bare amorphous Al2O3, reaction HfCl4 → HfCl3* + Cl* at a full inhibitor layer of aniline (bound by aniline → C6H6N* + H*; 2.7 per nm²), 1.11 nm² cell
functional: optB88-vdW//r²SCAN+rVV10
remark: not checked against measurements; one patch of a glass that a learned potential made; other bonds change too
E(adsorbed products) − E(separated reactants): -0.21 eV

bare C54 TiSi2(001) surface, MoCl5 adsorbed on a full inhibitor layer of bis(dimethylamino)dimethylsilane (bound by SiMe2(NMe2)2 → SiC4H12N* + C2H6N*; 1.3 per nm²), less one molecule per cell,, supercell area 1.57 nm², p_gas = 10 Pa
functional: transition-state theory on rev-vdW-DF2//r²SCAN+rVV10
remark: not checked against measurements; its electronic state is in doubt; the slab has a lower form; with estimated vibrations
log10 θeq of the intact molecule at 400 °C, neglecting reactions: 0.0

amorphous SiO2 with 4.1 OH per nm², reaction O-H* + Ru(EtCp)2 → O-Ru(EtCp)* + EtCpH (Ru(EtCp)2 = bis(ethylcyclopentadienyl)ruthenium) at a full inhibitor layer of phenylphosphonic acid (bound by PhPO3H2 + OH* → PC6H6O3* + H2O; 3.4 per nm²), 1.45 nm² cell
functional: optB88-vdW//r²SCAN+rVV10
remark: not checked against measurements; a structure isn't fully relaxed; from a constrained structure, not a true saddle; one patch of a glass that a learned potential made; the slab has a lower form
energy of the transition state with respect to the separated reactants: 9.37 eV
energy barrier with respect to the adsorbed state: 10.25 eV

TiN(100) (clean surface), reaction Si2Cl6 → Si(SiCl3)Cl2* + Cl* at a full inhibitor layer of aniline (bound by aniline → C6H6N* + ½ H2; 4.5 per nm²), less one molecule per cell,, slab cell with a surface area of 1.78 nm²
functional: optB88-vdW//r²SCAN+rVV10
remark: not checked against measurements; from a constrained structure, not a true saddle; the top may be a constrained point on the way into the layer
energy of the transition state with respect to the separated reactants: -0.14 eV
shift of the transition-state energy by the inhibitor, inhibited less uninhibited surface, each at its best site: 2.72 eV

W(110), with half a layer of O in threefold hollows (2×1), reaction Ru(tmm)(CO)3 → C7H5O3Ru* + H* (by C-H scission, on the surface's metal atoms; Ru(tmm)(CO)3 = tricarbonyl(trimethylenemethane)ruthenium), 1.13 nm² cell, gas at 10 Pa
functional: transition-state theory on rev-vdW-DF2//r²SCAN+rVV10
remark: this method missed its lab check on sticking probabilities; a bond of the adsorbed molecule is much longer than in the gas; a lower, reacted state exists; a structure isn't fully relaxed; assumes that the H is carried off; the saddle may be that of another motion
log10 of the net rate per site in s⁻¹ at 150 °C, ignoring competing reactions: -3.8
log10 of the net rate per site in s⁻¹ at 250 °C, ignoring competing reactions: -3.3
log10 of the net rate per site in s⁻¹ at 350 °C, ignoring competing reactions: -2.9
log10 of the net rate per site in s⁻¹ at 450 °C, ignoring competing reactions: -2.6

hydroxylated monoclinic HfO2(-111), with 2.3 terminal OH and 2.3 bridging OH per nm², (cyclopentadienyl)tris(dimethylamido)hafnium adsorbed, 1.31 nm² cell, gas at 10 Pa
functional: transition-state theory on HSE06-D3(BJ)//r²SCAN+rVV10
remark: not checked against measurements
log10 θeq of the intact molecule at 250 °C, neglecting reactions: -3.8

Ru(0001) (clean surface), reaction HfCl4 → HfCl3* + Cl* at a full inhibitor layer of 1,2-ethanedithiol (bound by ethanedithiol → C2H5S2* + ½ H2; 3.2 per nm²), less one molecule per cell,, slab cell with a surface area of 1.57 nm²
functional: rev-vdW-DF2//r²SCAN+rVV10
remark: not checked against measurements; from a constrained structure, not a true saddle
energy of the transition state with respect to the separated reactants: -2.32 eV
energy barrier with respect to the adsorbed state: 0.16 eV
shift of the transition-state energy by the inhibitor, inhibited less uninhibited surface, each at its best site: 0.00 eV

Cu(111) (clean surface), reaction [C4H2S]H* + RuO4 → [C4H2S]ORuO2(OH)* at a full inhibitor layer of thiophene (bound by thiophene → C4H3S* + ½ H2; 4.7 per nm²), slab cell with a surface area of 1.48 nm²
functional: optB88-vdW//r²SCAN+rVV10
remark: not checked against measurements; the adsorbed precursor is ionized, so this holds only at about one per cell
energy barrier with respect to the adsorbed state: 0.69 eV

TiC(100) (clean surface), reaction RuO4 → RuO2* + O* + O*, supercell area 1.21 nm², p_gas = 10 Pa
functional: transition-state theory on rev-vdW-DF2//r²SCAN+rVV10
remark: this method missed its lab check on sticking probabilities; a structure isn't fully relaxed; its electronic state is in doubt; the path was followed in a higher electronic state
log10 of the net rate per site in s⁻¹ at 150 °C, ignoring competing reactions: -2.3
log10 of the net rate per site in s⁻¹ at 250 °C, ignoring competing reactions: 0.7
log10 of the net rate per site in s⁻¹ at 350 °C, ignoring competing reactions: 2.7
log10 of the net rate per site in s⁻¹ at 450 °C, ignoring competing reactions: 3.8

Mo(110) (clean surface), H2 adsorbed on a full inhibitor layer of HCOOH (bound by HCOOH → CHO2* + ½ H2; 7.2 per nm²), supercell area 1.54 nm², p_gas = 10 Pa
functional: transition-state theory on rev-vdW-DF2//r²SCAN+rVV10
remark: r2SCAN+rVV10 missed its lab check on layers' densities and losses
log10 θeq of the intact molecule at 250 °C, neglecting reactions: -7.8

native oxide of molybdenum, modeled as amorphous MoO3 with 4.1 OH per nm², reaction O-H* + HfCl4 → O-HfCl3* + HCl at a full inhibitor layer of bis(dimethylamino)dimethylsilane (bound by SiMe2(NMe2)2 + H* → SiC4H12N* + C2H7N; 2.0 per nm²), less one molecule per cell,, slab cell with a surface area of 1.46 nm²
functional: r²SCAN+rVV10
remark: not checked against measurements; an unconfirmed saddle; one patch of a glass that a learned potential made
energy of the transition state with respect to the separated reactants: -0.71 eV
energy barrier with respect to the adsorbed state: 0.47 eV
shift of the transition-state energy by the inhibitor, inhibited less uninhibited surface, each at its best site: -0.03 eV

β-Si3N4(0001) with 6.0 OH/nm² and 6.0 NH/nm², reaction O-H* + Ru(C6H6)(chd) → O-Ru(chd)(C6H6·H)* (Ru(C6H6)(chd) = (benzene)(1,3-cyclohexadiene)ruthenium), slab cell with a surface area of 1.50 nm²
functional: r²SCAN+rVV10
remark: this method missed its lab check on barriers; a lower path may exist; the slab has a lower form
energy barrier with respect to the adsorbed state: 1.57 eV
energy of the transition state with respect to the separated reactants: 0.80 eV

Pt(111) (clean surface), reaction Ru(tmm)(CO)3 → Ru(tmm)(CO)2* + CO* (Ru(tmm)(CO)3 = tricarbonyl(trimethylenemethane)ruthenium) at a full inhibitor layer of pyridine (bound by pyridine → C5H4N* + ½ H2; 4.2 per nm²), less one molecule per cell,, supercell area 1.67 nm², p_gas = 10 Pa
functional: transition-state theory on optB88-vdW//r²SCAN+rVV10
remark: not checked against measurements; from a constrained structure, not a true saddle; the inhibitors move aside, over an unknown barrier; the top may be a constrained point on the way into the layer; with estimated vibrations
Arrhenius activation energy for reaction from the adsorbed state (250 °C): 0.72 eV
log10 of the forward rate constant from the adsorbed state (s⁻¹) at 250 °C: 5.1
log10 kr (reverse reaction, kr in s⁻¹) at 250 °C: 3.5
log10 of the one-way (forward) rate per site in s⁻¹ at 250 °C, with no reverse reaction: -2.4

hydroxylated hexagonal La2O3(0001) (10.0 OH/nm²), reaction O-H* + MoCl5 → O-MoCl4* + HCl at a full inhibitor layer of aniline (bound by aniline + OH* → C6H6N* + H2O; 3.3 per nm²), less one molecule per cell,, supercell area 1.20 nm², p_gas = 10 Pa
functional: transition-state theory on rev-vdW-DF2//r²SCAN+rVV10
remark: not checked against measurements; from a constrained structure, not a true saddle; the slab has a lower form; the surface has many forms, and lower ones may exist; the true top may be higher; with estimated vibrations
base-10 logarithm of the reactive sticking coefficient, 400 °C: 0.0